Simulation summary

Sr3(BO3)P (space group P63/mmc), at 300 K; DFT-r2SCAN; lattice thermal conductivity: 3.0 W/(m K); isotopically pure lattice thermal conductivity: 3.1 W/(m K); lattice thermal conductivity in 100 nm grains: 2.1 W/(m K); lattice thermal diffusivity: 1.8 mm²/s; isochoric heat capacity: 1.69 MJ/(m³ K); heat capacity weighted anharmonic linewidth percent of frequency: 2.3
Cr2TiTe4 (space group C2/m); r²SCAN+rVV10; nearest neighbours (Cr–Te): 2.71 Å; nearest neighbours (Ti–Te): 2.79 Å